DFT results

Calculations on RuNbWV (F-43m) with OFR2 yield a DOS near EF (about ±0.2 eV) of 0.648 states/eV per atom.
With WC, we obtain for ScTiCo4 (F-43m) (on the lattice of ScHfCo4) a DOS near EF (about ±0.2 eV) of 1.347 states/eV per atom, a spin polarization around the Fermi energy of -31.77 % and a maximum site-projected spin moment of 0.772 Bohr magnetons.
With LDA, we obtain for C15 Co2Ti (Fd-3m) (+1.8% shear deformation between [001] and [110]) a DOS near EF (about ±0.2 eV) of 1.395 states/eV per atom.
With optB88-vdW, we obtain for TiMoS3Se (Cm) a DOS near EF (about ±0.2 eV) of 0.590 states/eV per atom.